Simulation summary

At the RPBE level, a (110)-oriented surface of cubic intermetallic Ho₄OsZn₃ in Im3̄m, No. 229 shows an adsorption energy of H by RPBE of -0.91 eV.